Computed values

1. Se-doped Si (Fd-3m, 7.7×10²⁰ cm⁻³, 1.56 at.% substitutional Se), non-SOC calculation, ordered array of neutral impurities, host at its undoped r2SCAN lattice constants: HSE06 on r2SCAN geometries (remark: not checked against measurements; its carriers are neither clearly free nor bound) shift of the valence band maximum on doping, referenced to the host atomic cores -0.090 eV, spectral weight P_Km(k) of the valence band edge state 97 %, Se character at the top of the valence band 1.8 %
2. Zr-doped GaN (P63mc, 6.25% of Ga sites substituted, 2.7×10²¹ cm⁻³), non-SOC calculation, ordered array of neutral impurities, host at its undoped r2SCAN lattice constants: LAK on r2SCAN geometries (remark: not checked against measurements; dopant states pin the Fermi level, so the carrier count is an estimate) shift of the valence band maximum on doping, referenced to the host atomic cores -0.123 eV, spectral weight P_Km(k) of the valence band edge state 84 %, Zr character at the top of the valence band 0.3 %, VBM exchange splitting ΔE_ex (minority − majority) 0.002 eV, shift of the conduction band minimum on doping, referenced to the host atomic cores -0.017 eV, unfolded spectral weight of the conduction band minimum 95 %
3. InGaZnO4 (R3m) with La on 6.25% of the In sites (7.7×10²⁰ cm⁻³), crystal with Ga and Zn in separate layers, periodic array of neutral dopants, at the undoped r2SCAN lattice, no spin-orbit coupling: TASK on r2SCAN geometries (remark: not checked against measurements) shift of the valence band maximum on doping, referenced to the host atomic cores 0.011 eV, spectral weight P_Km(k) of the valence band edge state 98 %, La character at the top of the valence band 0.1 %, shift of the conduction band minimum on doping, referenced to the host atomic cores 0.090 eV, unfolded spectral weight of the conduction band minimum 96 %, lanthanum character of the conduction band edge 0.2 %
4. P6_3mc InN with a substitutional S_N concentration of 8.9×10²⁰ cm⁻³ (2.78% of N sites), non-SOC calculation, ordered array of neutral impurities, host at its undoped r2SCAN lattice constants: TASK on r2SCAN geometries (remark: not checked against measurements) shift of the valence band maximum on doping, referenced to the host atomic cores -0.041 eV, spectral weight P_Km(k) of the valence band edge state 97 %, S character at the top of the valence band 0.7 %, shift of the conduction band minimum on doping, referenced to the host atomic cores -0.027 eV, unfolded spectral weight of the conduction band minimum 98 %, sulfur character of the conduction band edge 0.9 %
5. In2O3 (Ia-3) with Ce on 6.25% of the In sites (1.9×10²¹ cm⁻³), periodic array of neutral dopants, site beside 6 O, at the undoped r2SCAN lattice, site symmetry 2, no spin-orbit coupling: DFT (r2SCAN) (remark: not checked against measurements; another form is close in energy, and other methods may prefer it; dopant states pin the Fermi level, so the carrier count is an estimate) shift of the valence band maximum on doping, referenced to the host atomic cores -0.075 eV, spectral weight P_Km(k) of the valence band edge state 93 %, Ce character at the top of the valence band 1.4 %, VBM exchange splitting ΔE_ex (minority − majority) 0.001 eV, shift of the conduction band minimum on doping, referenced to the host atomic cores 0.214 eV, unfolded spectral weight of the conduction band minimum 89 %
6. Si3Ge (P-4m2) with a substitutional Zn concentration of 7.5×10²⁰/cm³ (6.25% of Ge lattice sites), chemically ordered alloy, periodic neutral impurities, r2SCAN lattice of the undoped host, spin-orbit coupling neglected: LAK on r2SCAN geometries (remark: not checked against measurements) shift of the valence band maximum on doping, referenced to the host atomic cores 0.277 eV, spectral weight P_Km(k) of the valence band edge state 83 %, Zn character at the top of the valence band 8.0 %, shift of the conduction band minimum on doping, referenced to the host atomic cores 0.102 eV, unfolded spectral weight of the conduction band minimum 96 %, zinc character of the conduction band edge 1.6 %
7. heavily doped GaSb (F-43m) with 3.12% substitution of Ga by Zn ([Zn] = 5.5×10²⁰ cm⁻³), ordered neutral dopants, r2SCAN+rVV10 lattice parameters of the pristine host, spin-orbit coupling neglected: TASK on r2SCAN geometries (remark: not checked against measurements) shift of the valence band maximum on doping, referenced to the host atomic cores 0.074 eV, spectral weight P_Km(k) of the valence band edge state 99 %, Zn character at the top of the valence band 1.2 %, shift of the conduction band minimum on doping, referenced to the host atomic cores 0.078 eV, unfolded spectral weight of the conduction band minimum 98 %, zinc character of the conduction band edge 0.4 %
8. heavily doped InSb (F-43m) with 6.25% substitution of In by Cd ([Cd] = 9.0×10²⁰ cm⁻³), ordered neutral dopants, r2SCAN+rVV10 lattice parameters of the pristine host, spin-orbit coupling neglected: DFT (r2SCAN) (remark: not checked against measurements) shift of the valence band maximum on doping, referenced to the host atomic cores 0.099 eV, spectral weight P_Km(k) of the valence band edge state 98 %, Cd character at the top of the valence band 2.0 %, shift of the conduction band minimum on doping, referenced to the host atomic cores 0.125 eV, unfolded spectral weight of the conduction band minimum 98 %, cadmium character of the conduction band edge 2.1 %
9. SrTiO3 in the cubic Pm-3m structure with 6.25% of the Ti atoms replaced by Ge (1.0×10²¹ cm⁻³), non-SOC calculation, ordered array of neutral impurities, host at its undoped r2SCAN lattice constants: DFT (r2SCAN) (remark: not checked against measurements) shift of the valence band maximum on doping, referenced to the host atomic cores 0.013 eV, spectral weight P_Km(k) of the valence band edge state 100 %, Ge character at the top of the valence band 0.0 %, shift of the conduction band minimum on doping, referenced to the host atomic cores 0.044 eV, unfolded spectral weight of the conduction band minimum 82 %, germanium character of the conduction band edge 0.0 %
10. bulk BP (F-43m) in which Se substitutes for 3.12% of the P (N_Se = 1.3×10²¹ cm⁻³), non-SOC calculation, ordered array of neutral impurities, host at its undoped r2SCAN lattice constants: HSE06 on r2SCAN geometries (remark: not checked against measurements) shift of the valence band maximum on doping, referenced to the host atomic cores -0.067 eV, spectral weight P_Km(k) of the valence band edge state 99 %, Se character at the top of the valence band 1.4 %, shift of the conduction band minimum on doping, referenced to the host atomic cores -0.105 eV, unfolded spectral weight of the conduction band minimum 98 %, selenium character of the conduction band edge 3.5 %
11. MoTe2 (2H polytype, P63/mmc) containing 5.4×10²⁰ Sb atoms per cm³ on 2.08% of its Te lattice sites, layered crystal in bulk form, neutral dopant superlattice, r2SCAN+rVV10 cell parameters of the undoped host, SOC excluded: TASK on r2SCAN+rVV10 geometries (remark: not checked against measurements) shift of the valence band maximum on doping, referenced to the host atomic cores 0.078 eV, spectral weight P_Km(k) of the valence band edge state 90 %, Sb character at the top of the valence band 4.8 %, shift of the conduction band minimum on doping, referenced to the host atomic cores 0.021 eV, unfolded spectral weight of the conduction band minimum 98 %, antimony character of the conduction band edge 0.3 %
12. rutile GeO2 (P42/mnm) doped with Ta on 4.17% of the Ge sites (1.5×10²¹ cm⁻³), non-SOC calculation, ordered array of neutral impurities, host at its undoped r2SCAN lattice constants: LAK on r2SCAN geometries (remark: not checked against measurements) shift of the valence band maximum on doping, referenced to the host atomic cores -0.022 eV, spectral weight P_Km(k) of the valence band edge state 99 %, Ta character at the top of the valence band 0.1 %, VBM exchange splitting ΔE_ex (minority − majority) 0.000 eV